DFT results

SnGeSeTe (space group R3m), +3% uniaxial strain parallel to [0001] by MACE-MPA-0 (machine-learned potential) -> volume 29 Å³ per atom